Simulation summary

ScZr2Al (I4/mmm) by r2SCAN → nearest neighbours (Sc–Al) 3.06 Å, nearest neighbours (Zr–Zr) 3.06 Å
K2SrPuO4 (P2/m) by r2SCAN → electron effective mass 4.50 m_e
BaSm2NiO5 (Immm) by r²SCAN+U → mean Bader charge (Ba) 1.56 e, mean Bader charge (Sm) 2.12 e, mean Bader charge (Ni) 1.25 e, mean Bader charge (O) -1.41 e
TmAuGe (P6_3mc) by r2SCAN → bulk modulus 107 GPa